Calculated properties

| formula | system | functional | remark | result |
|---|---|---|---|---|
| bare Mo(110) slab | MoOCl4 adsorbed on a full inhibitor layer of trimethoxy(propyl)silane (bound by Si(nPr)(OMe)3 → SiC5H13O2* + CH2O* + ½ H2; 2.0 per nm²), less one molecule per cell,, 1.54 nm² cell | r2SCAN+rVV10 | not checked against measurements | adsorption energy for molecular (undissociated) adsorption, negative if favourable -6.86 eV |
| W(CO)₆* on hexagonal La₂O₃(0001) hydroxylated to 10.0 OH per nm² | coverage 0.83 per nm², intact | r2SCAN+rVV10 | one of several forms of this termination; the surface is metastable, as it has a lower form; a bond of the surface opens | net Bader charge of the adsorbate -0.37 e; vacuum energy level shift on adsorption 1.80 eV |
| gas-phase dissociation WO2(OiPr)2⁻ → WO(OiPr)2 + O⁻ | - | ωB97M-V//ωB97X-D3(BJ) | not checked against measurements | ΔE_diss(0 K) 6.27 eV |
| NbH3Cp adsorbed on Si-terminated NbSi2(10-12) | - | rev-vdW-DF2 | the surface itself rearranges | smallest bond length between Nb of the adsorbate and Si of the surface 2.52 Å; shortest adsorbate-surface Nb-Nb bond length 3.01 Å; smallest bond length between H of the adsorbate and Si of the surface 1.84 Å; smallest bond length between H of the adsorbate and Nb of the surface 1.98 Å; r_max(Nb–C), adsorbate-internal bonds 2.41 Å; longest carbon-carbon bond length in the adsorbate 1.43 Å |
| gas-phase fragmentation [Al(NH₂)₃]⁺ → [Al(NH₂)₂]⁺ + NH₂ | - | ωB97M-V//ωB97X-D3(BJ) | not checked against measurements | ΔE_diss(0 K) 2.18 eV |
| the sublimation Zn2(C9H18NO)2(Et)2(s) → Zn2(C9H18NO)2(Et)2(g) (C9H18NO has SMILES CC1(C)CCCC(C)(C)N1[O-]) | molecular crystal, space group C2/c, 2 formula units per primitive cell | r2SCAN+rVV10//rev-vdW-DF2 | the same calculation in rev-vdW-DF2 missed its lab check on differences between like compounds | electronic sublimation energy (no vibrational corrections) 151.9 kJ mol⁻¹; subl. enthalpy (298 K, ΔE_static − 2RT approximation) 147.0 kJ mol⁻¹ |
| amorphous SiO2 with 4.1 OH per nm² | isopropoxodimethylaluminium adsorbed on a full inhibitor layer of (dimethylamino)trimethylsilane (bound by SiMe3(NMe2) + H* → SiC3H9* + C2H7N; 2.8 per nm²), 1.45 nm² cell | rev-vdW-DF2//r2SCAN+rVV10 | not checked against measurements; one patch of a glass that a learned potential made; the slab has a lower form | adsorption energy for molecular (undissociated) adsorption, negative if favourable -0.52 eV |
| TiO₂ (rutile, 12 f.u.) with Sc-for-Ti substitution (×3) and interstitial Sc (×1) | lowest arrangement found, stress-free, space group P1, the ideal rutile cell's axes a ≤ b, single domain at 0 K and fixed strain | r2SCAN+rVV10 with PBEsol's Born charges and ε∞ | this method missed its lab check; the rutile cell can't hold a distortion that may lower it; undoped rutile TiO2 comes out much too soft | smallest eigenvalue of the static dielectric tensor 43.0; intermediate principal static dielectric constant 49.5; highest principal value of the static permittivity tensor 88.8 |